Calculated properties

* amorphous form of InGaZnO4, O atom (bonded to 3 In; 3.12 Å from the defect) at interstitial H (charge -1; as a hydroxyl; nearest metals Ga at 2.4 Å, In at 2.6 Å, Ga at 2.7 Å, Zn at 2.8 Å and In at 3.3 Å): HSE06 on r²SCAN geometries (remark: such values missed their lab check; a learned potential made the glass; it may ionize in a larger cell; metals trap two of the electrons, and in HSE06 such forms are almost never as stable as charge +1) quadrupole coupling C_Q of ¹⁷O 5.60 MHz